When the reaction Mo(CH2CHCH2)4(g) + 6 O2(g) → Mo(s) + 12 CO(g) + 10 H2(g) is calculated with RPBE//rev-vdW-DF2 (remark: this method missed its lab check, putting depositions too far uphill), the ΔE_rxn (electronic) is -11.22 eV, the reaction free energy ΔG(T = 200 °C, pi = 1 bar for each gas) is -23.96 eV, the reaction free energy ΔG(T = 300 °C, pi = 1 bar for each gas) is -26.11 eV and the reaction free energy ΔG(T = 400 °C, pi = 1 bar for each gas) is -28.28 eV.
When the reaction Ru(acac)2(CO)2(g) → Ru(s) + Hacac(g) + 3 CH2CO(g) + CO(g) (Hacac: acetylacetone (enol), acac: acetylacetonate) is calculated with rev-vdW-DF2 (remark: this method missed its lab check, putting depositions too far uphill), the ΔE_rxn (electronic) is 5.22 eV, the reaction free energy ΔG(T = 200 °C, pi = 1 bar for each gas) is 1.59 eV, the reaction free energy ΔG(T = 300 °C, pi = 1 bar for each gas) is 0.92 eV and the reaction free energy ΔG(T = 400 °C, pi = 1 bar for each gas) is 0.26 eV.
We ran rev-vdW-DF2 on the reaction 2 Al(C2H5)3(g) + 1/2 [Cu(Me-amd)]2(g) → CuAl2(s) + CH3CHNCH3(g) + 6 C2H4(g) + HCN(g) + 7/2 H2(g) (Me-amd: N,N'-dimethylacetamidinate) (remark: this method missed its lab check, putting depositions too far uphill) and found that its ΔE_rxn (electronic) is 6.24 eV, its reaction free energy ΔG(T = 200 °C, pi = 1 bar for each gas) is -0.60 eV, its reaction free energy ΔG(T = 300 °C, pi = 1 bar for each gas) is -1.80 eV and its reaction free energy ΔG(T = 400 °C, pi = 1 bar for each gas) is -2.99 eV.
We ran RPBE//rev-vdW-DF2 on the reaction RhH(PF3)4(g) + SiH3N(CH3)2(g) → RhSi(s) + 4 PF3(g) + CH3NCH2(g) + 5/2 H2(g) (remark: this method missed its lab check, putting depositions too far uphill) and found that its ΔE_rxn (electronic) is 1.15 eV, its reaction free energy ΔG(T = 200 °C, pi = 1 bar for each gas) is -3.03 eV, its reaction free energy ΔG(T = 300 °C, pi = 1 bar for each gas) is -3.79 eV and its reaction free energy ΔG(T = 400 °C, pi = 1 bar for each gas) is -4.55 eV.
We ran rev-vdW-DF2 on the reaction IrCl(CO)3(g) + 1/2 [AlI3]2(g) → Ir(s) + AlClI2(g) + 3 CO(g) + 1/2 I2(g) (remark: this method missed its lab check, putting depositions too far uphill) and found that its ΔE_rxn (electronic) is 2.36 eV, its reaction free energy ΔG(T = 200 °C, pi = 1 bar for each gas) is 0.14 eV, its reaction free energy ΔG(T = 300 °C, pi = 1 bar for each gas) is -0.28 eV and its reaction free energy ΔG(T = 400 °C, pi = 1 bar for each gas) is -0.69 eV.
We ran rev-vdW-DF2 on the reaction 1/2 [CoCl2]2(g) + 5/3 SiH3CH3(g) → CoSi(s) + 2/3 SiCl3CH3(g) + 5/2 H2(g) + CH3(g) (remark: this method missed its lab check, putting depositions too far uphill) and found that its ΔE_rxn (electronic) is -1.65 eV, its reaction free energy ΔG(T = 200 °C, pi = 1 bar for each gas) is -2.67 eV, its reaction free energy ΔG(T = 300 °C, pi = 1 bar for each gas) is -2.84 eV and its reaction free energy ΔG(T = 400 °C, pi = 1 bar for each gas) is -3.03 eV.
We ran r2SCAN+rVV10//rev-vdW-DF2 on the reaction 13/5 Al(CH3CH(CH2)CH3)3(g) + Ni(CH2CHCH2)Cp(g) → NiAl(s) + 8/5 AlCp(g) + 39/5 CH3C(CH2)CH3(g) + 49/10 H2(g) (remark: this method missed its lab check, putting depositions too far uphill) and found that its ΔE_rxn (electronic) is 6.22 eV, its reaction free energy ΔG(T = 200 °C, pi = 1 bar for each gas) is -2.47 eV, its reaction free energy ΔG(T = 300 °C, pi = 1 bar for each gas) is -4.00 eV and its reaction free energy ΔG(T = 400 °C, pi = 1 bar for each gas) is -5.53 eV.
When the reaction Rh(acac)(CO)2(g) + 6 H2O(g) → Rh(s) + 3 CO2(g) + 4 CO(g) + 19/2 H2(g) (acac: acetylacetonate) is calculated with r2SCAN+rVV10//rev-vdW-DF2 (remark: this method missed its lab check, putting depositions too far uphill), the ΔE_rxn (electronic) is 8.28 eV, the reaction free energy ΔG(T = 200 °C, pi = 1 bar for each gas) is 0.72 eV, the reaction free energy ΔG(T = 300 °C, pi = 1 bar for each gas) is -0.44 eV and the reaction free energy ΔG(T = 400 °C, pi = 1 bar for each gas) is -1.62 eV.
When the reaction 2 Al3Ta(s) + Ta(CH3O)5(g) → 5/3 Al2O3(s) + 2/3 Al4C3(s) + 3 TaC(s) + 15/2 H2(g) is calculated with rev-vdW-DF2 (remark: this method missed its lab check, putting depositions too far uphill), the ΔE_rxn (electronic) is -13.99 eV, the reaction free energy ΔG(T = 200 °C, pi = 1 bar for each gas) is -18.22 eV, the reaction free energy ΔG(T = 300 °C, pi = 1 bar for each gas) is -18.75 eV and the reaction free energy ΔG(T = 400 °C, pi = 1 bar for each gas) is -19.29 eV.
When the reaction TaF5(g) + 5 [Al(CH3)2Cl]2(g) → Ta(s) + 5 Al(CH3)2F(g) + 5 Al(CH3)Cl2(g) + 5 CH3(g) is calculated with optB88-vdW//rev-vdW-DF2 (remark: this method missed its lab check, putting depositions too far uphill), the ΔE_rxn (electronic) is 14.57 eV, the reaction free energy ΔG(T = 200 °C, pi = 1 bar for each gas) is 6.59 eV, the reaction free energy ΔG(T = 300 °C, pi = 1 bar for each gas) is 5.10 eV and the reaction free energy ΔG(T = 400 °C, pi = 1 bar for each gas) is 3.63 eV.
We ran r2SCAN+rVV10//rev-vdW-DF2 on the reaction WO2Cl2(g) + 2 SiCl4(g) + 7 H2(g) → WSi2(s) + 10 HCl(g) + 2 H2O(g) (remark: this method missed its lab check, putting depositions too far uphill) and found that its ΔE_rxn (electronic) is 5.85 eV, its reaction free energy ΔG(T = 200 °C, pi = 1 bar for each gas) is 4.53 eV, its reaction free energy ΔG(T = 300 °C, pi = 1 bar for each gas) is 4.17 eV and its reaction free energy ΔG(T = 400 °C, pi = 1 bar for each gas) is 3.83 eV.
We ran r2SCAN+rVV10//rev-vdW-DF2 on the reaction 1/2 [CoCl2]2(g) + 3 SiH4(g) → CoSi2(s) + SiCl2(g) + 6 H2(g) (remark: this method missed its lab check, putting depositions too far uphill) and found that its ΔE_rxn (electronic) is -1.74 eV, its reaction free energy ΔG(T = 200 °C, pi = 1 bar for each gas) is -3.61 eV, its reaction free energy ΔG(T = 300 °C, pi = 1 bar for each gas) is -3.96 eV and its reaction free energy ΔG(T = 400 °C, pi = 1 bar for each gas) is -4.31 eV.
When the reaction 6 Al(CH3CH(CH2)CH3)3(g) + 1/2 [ScCl3]2(g) → Al3Sc(s) + 3 Al(CH3CH(CH2)CH3)2Cl(g) + 12 CH3C(CH2)CH3(g) + 6 H2(g) is calculated with RPBE//rev-vdW-DF2 (remark: this method missed its lab check, putting depositions too far uphill), the ΔE_rxn (electronic) is 5.37 eV, the reaction free energy ΔG(T = 200 °C, pi = 1 bar for each gas) is -6.55 eV, the reaction free energy ΔG(T = 300 °C, pi = 1 bar for each gas) is -8.67 eV and the reaction free energy ΔG(T = 400 °C, pi = 1 bar for each gas) is -10.79 eV.
When the reaction TaCp(CO)4(g) + 2 SiCl4(g) + 13/2 H2(g) → TaSi2(s) + 5/2 C2H4(g) + 4 CO(g) + 8 HCl(g) is calculated with RPBE//rev-vdW-DF2 (remark: this method missed its lab check, putting depositions too far uphill), the ΔE_rxn (electronic) is 7.08 eV, the reaction free energy ΔG(T = 200 °C, pi = 1 bar for each gas) is 3.14 eV, the reaction free energy ΔG(T = 300 °C, pi = 1 bar for each gas) is 2.29 eV and the reaction free energy ΔG(T = 400 °C, pi = 1 bar for each gas) is 1.46 eV.
We ran r2SCAN+rVV10//rev-vdW-DF2 on the reaction Ti(N(CH3)2)2Cl2(g) + 1/2 [AlCl3]2(g) + 3/2 H2(g) → TiAl(s) + 2 CH3NCH2(g) + 5 HCl(g) (remark: this method missed its lab check, putting depositions too far uphill) and found that its ΔE_rxn (electronic) is 9.60 eV, its reaction free energy ΔG(T = 200 °C, pi = 1 bar for each gas) is 6.54 eV, its reaction free energy ΔG(T = 300 °C, pi = 1 bar for each gas) is 5.98 eV and its reaction free energy ΔG(T = 400 °C, pi = 1 bar for each gas) is 5.42 eV.
We ran r2SCAN+rVV10//rev-vdW-DF2 on the reaction [NiCl2]2(g) + 4 SiHCl3(g) → Ni2Si(s) + 3 SiCl4(g) + 4 HCl(g) (remark: this method missed its lab check, putting depositions too far uphill) and found that its ΔE_rxn (electronic) is -2.65 eV, its reaction free energy ΔG(T = 200 °C, pi = 1 bar for each gas) is -3.30 eV, its reaction free energy ΔG(T = 300 °C, pi = 1 bar for each gas) is -3.42 eV and its reaction free energy ΔG(T = 400 °C, pi = 1 bar for each gas) is -3.55 eV.